Calculated properties

## MgZnSSe (11-20) surface [P3m1, trigonal], 4.0 Å film
DFT-r2SCAN results
ionization potential (IP): 6.52 eV

## Mg4I5Br3, sheet
DFT-PBEsol results
calculated bandgap energy: 3.72 eV

## Hf2CN (10-10) surface [P-3m1, trigonal], 10.9 Å film
PET-OMAD-S (machine-learned potential) results
surface energy γ: 2.34 J m-2

## CdIn2Se4 [P-42m], neutral O interstitial, 28-atom cell
DFT-PBE results
maximum host-atom displacement: 0.536 angstrom

## InGaNAs (11-20) surface [R3m, rhombohedral], 3.6 Å film
DFT (LDA) results
ionization potential (IP): 5.35 eV

## MgHfB4 [Pmmm, orthorhombic], silver replacing magnesium (Ag_Mg), 1 in 4
DFT-PBE results
average DOS within approximately ±0.4 eV of the Fermi level: 0.214 states/eV per atom

## silicon carbide [Cm, monoclinic], antimony replacing silicon (Sb_Si) (site 4 of 6), 8.33% Sb
DFT-PBEsol results
lattice parameter a: 16.28 angstrom
cell parameter along the b axis: 3.110 angstrom
c lattice constant: 5.506 angstrom
mean dopant–neighbour distance over the 2 closest atoms: 2.108 angstrom
volume change per atom: 3.129 %

## Pb2Sn2Se3S [I4/mmm]
DFT (LDA) results
bulk modulus B_0: 60 GPa

## Hf2SiGeO8 [Immm, orthorhombic]
DFT-PBE results
longitudinal sound speed in the polycrystalline material: 7.053 km s⁻¹
aggregate shear-wave velocity V_S: 3.878 km s⁻¹
θ_D from the mean sound velocity: 582.4 K

## ScNbPTe2 [R3m, rhombohedral]
PBE+D3(BJ) results
lattice parameter a: 3.656 angstrom
c lattice constant: 28.84 angstrom
mass density: 6.326 g/cm³
mean NN distance: 2.657 angstrom
average spacing between adjacent layers: 9.615 angstrom

## CdZn3O4 [Amm2, orthorhombic]
MACE-MPA-0+D3(BJ) (machine-learned potential) results
bulk modulus B_0: 108 GPa

## SnSi5Ge6 [P3m1], neutral Sn-on-Ge antisite (site 6 of 6), 36-atom cell
DFT-HSE06 results
calculated width of the largest electronic gap close to E_F: 0.442 eV
calculated highest occupied to lowest unoccupied eigenvalue gap: 0.442 eV

## InScZnO4 [R3m], neutral O vacancy (next to 1 Sc and 3 Zn), 28-atom cell
DFT (LDA) results
mean radial shift ⟨Δr⟩ of the defect's first neighbours (negative if inward): -0.071 angstrom
maximum host-atom displacement: 0.160 angstrom

## ScIn3Te4 (100) surface [I-42m, tetragonal], 4.1 Å film
DFT-PBEsol results
remark: doubtful: it includes the strain energy of another functional's geometry
surface energy γ: 0.20 J m-2

## Al8As7Bi [Pmm2], Si substituting for Al (site 4 of 6), 1 in 16
DFT-PBEsol results
lattice parameter a: 4.067 angstrom
cell parameter along the b axis: 8.200 angstrom
c lattice constant: 11.43 angstrom
mean dopant–neighbour distance over the 4 closest atoms: 2.454 angstrom
volume change per atom: -0.352 %

## B2 YIn [Pm-3m]
TPSS results
average DOS within approximately ±0.4 eV of the Fermi level: 0.613 states/eV per atom